DFT results

sørensenite (Na₄Be₂SnSi₆O₁₈·2H₂O)
functional: DFT (r2SCAN)
heat of formation: -2.49 eV atom⁻¹

Ca4P6O19 (P-1)
functional: DFT (r2SCAN)
heat of formation: -2.83 eV atom⁻¹

cubic NbCo₄Rh (F-43m, no. 216)
functional: DFT (r2SCAN)
heat of formation: -0.15 eV atom⁻¹

4H-barium manganese trioxide
functional: r2SCAN+U
heat of formation: -2.53 eV atom⁻¹

CaPd4B (Pnma)
functional: DFT (r2SCAN)
heat of formation: -0.56 eV atom⁻¹

orthorhombic LaFe₂GeN (Cmcm, no. 63)
functional: DFT (r2SCAN)
heat of formation: -0.70 eV atom⁻¹

triclinic Na₃AlF₇ (P-1, no. 2)
functional: DFT (r2SCAN)
heat of formation: -3.04 eV atom⁻¹

hexagonal EuPt₄B (P6/mmm, no. 191)
functional: DFT (r2SCAN)
heat of formation: -0.76 eV atom⁻¹

monoclinic SrBO₂(OH) (P2₁/c, no. 14)
functional: DFT (r2SCAN)
heat of formation: -2.55 eV atom⁻¹

tetragonal CsTl₂HgCl₅ (I4/mcm, no. 140)
functional: r2SCAN+rVV10
heat of formation: -1.37 eV atom⁻¹

orthorhombic Eu₂CuS₃ (Pnma, no. 62)
functional: DFT (r2SCAN)
heat of formation: -1.83 eV atom⁻¹

monoclinic Cs₂PuI₂Cl₄ (C2/m, no. 12)
functional: r2SCAN+rVV10
heat of formation: -2.05 eV atom⁻¹

monoclinic ordered Ga₀.₇Al₀.₃ (C2/m, no. 12)
functional: DFT (r2SCAN)
heat of formation: 0.12 eV atom⁻¹

monoclinic Tl₃DyAc₂Te₆ (C2/m, no. 12)
functional: r2SCAN+rVV10
heat of formation: -1.29 eV atom⁻¹

tetragonal SrYBi (I4/mmm, no. 139)
functional: r2SCAN+rVV10
heat of formation: -0.88 eV atom⁻¹

trigonal Zr₃C₂ (P-3m1, no. 164)
functional: DFT (r2SCAN)
heat of formation: -0.85 eV atom⁻¹

monoclinic K₂NaNpBr₆ (P2₁/c, no. 14)
functional: r2SCAN+rVV10
heat of formation: -1.93 eV atom⁻¹

Cs3Sn2Br9 (P-3m1)
functional: r2SCAN+rVV10
heat of formation: -1.41 eV atom⁻¹

monoclinic Ag₃SiCl₂F₆ (C2/m, no. 12)
functional: DFT (r2SCAN)
heat of formation: -1.98 eV atom⁻¹

orthorhombic Ba₄PdZn₃ (Pmm2, no. 25)
functional: DFT (r2SCAN)
heat of formation: -0.29 eV atom⁻¹

cubic WCr₂ (Fd-3m, no. 227)
functional: DFT (r2SCAN)
heat of formation: 0.27 eV atom⁻¹

hexagonal LaRhPb (P-62m, no. 189)
functional: DFT (r2SCAN)
heat of formation: -0.77 eV atom⁻¹

orthorhombic UO₂(H₃PO₂)(H₂PO₂)₂ (P2₁2₁2₁, no. 19)
functional: DFT (r2SCAN)
heat of formation: -1.55 eV atom⁻¹

orthorhombic Ce₂NiB₁₀ (Pbam, no. 55)
functional: DFT (r2SCAN)
heat of formation: -0.62 eV atom⁻¹

triclinic C₁₆H₂₀MnN₁₀O₄S₂ (P-1, no. 2)
functional: r2SCAN+rVV10
heat of formation: -0.24 eV atom⁻¹

trigonal Ag₇Au₂ (P-31m, no. 162)
functional: DFT (r2SCAN)
heat of formation: -0.04 eV atom⁻¹

tetragonal Lu₂Co₂O₇ (I4₁/a, no. 88)
functional: r2SCAN+U
heat of formation: -2.31 eV atom⁻¹

CsCd(CO3)2 (C2/c)
functional: DFT (r2SCAN)
heat of formation: -1.46 eV atom⁻¹

Cs2PaBr6 (Fm-3m)
functional: r2SCAN+rVV10
heat of formation: -1.96 eV atom⁻¹

tetragonal CaPtGeSi₂ (I4mm, no. 107)
functional: DFT (r2SCAN)
heat of formation: -0.64 eV atom⁻¹

monoclinic Sc₆C₂O (C2/m, no. 12)
functional: DFT (r2SCAN)
heat of formation: -1.12 eV atom⁻¹

tetragonal dihydrogen sulfide (I4₁/acd, no. 142)
functional: r2SCAN+rVV10
heat of formation: -0.13 eV atom⁻¹